Computed values

Within r2SCAN, the (100) surface of BaCuPS4 [I-4] (10.1 Å film) is found to have a surface energy per unit area of 0.19 J m-2. Within PBEsol, the (100) V5Sn surface [Cmmm] (6.5 Å film) is found to have a surface energy per unit area of 2.39 J m-2. the (11-20) Ga2Al2BAs5 surface [R3m] (7.8 Å film) was studied in optB86b-vdW (remark: doubtful: it includes the strain energy of another functional's geometry), where its surface energy per unit area equals 0.71 J m-2. the (111) EuPd3 surface [Pm-3m] (4.7 Å film) was studied in HSEsol (remark: doubtful: it includes the strain energy of another functional's geometry), where its surface energy per unit area equals 1.25 J m-2. Within r2SCAN+rVV10, the (100) surface of ZrPd2Cu [I4/mmm] (3.9 Å film) is found to have a surface energy per unit area of 2.27 J m-2. Within PET-OMat-S (machine-learned potential), the (11-20) La2PdNiSb2 surface [P-6m2] (4.5 Å film) is found to have a surface energy per unit area of 0.85 J m-2. the (110) HfZrRuCo surface [F-43m] (9.0 Å film) was studied in PET-OMat-S (machine-learned potential), where its surface energy per unit area equals 1.67 J m-2. the (110) rutile titanium(IV) oxide surface (6.5 Å film) was studied in r2SCAN, where its surface energy per unit area equals 0.55 J m-2. Experimentally, TiO2 (rutile, P42/mnm) has a mean surface energy of 2.2 J/m² (calorimetry).